{"formula": "OH-terminated α-cristobalite SiO2(101) (4.9 single silanols/nm²)", "case": "etch step (*O)SiF3 + HF(g) + H2O(g) → *OH + H2O(g) + SiF4(g) (HF breaking the last Si-O back bond, with H2O as the proton's relay; once the site has reacted with 2 HF), 1.63 nm^2 surface supercell", "xc": "rev-vdW-DF2//r²SCAN+rVV10", "remark": "r2SCAN+rVV10 missed its lab check on barriers", "activation energy from the adsorbed state [eV]": 0.98, "ETS relative to the separated reactants [eV]": -0.31, "transition-state energy relative to the adsorbed products [eV]": 0.69, "Ea,overall (largest rise from any state to a later one, incl. desorption) [eV]": 1.15}